Simulation summary

Measurements on Pd (fcc, Fm-3m) find a mean surface energy of 2.1 J/m².
Q: What does PW91 give for the (111) surface of Pd (Fm-3m) (6.7 Å film) (remark: doubtful: it includes the strain energy of another functional's geometry)?
A: The surface energy is 1.23 J/m².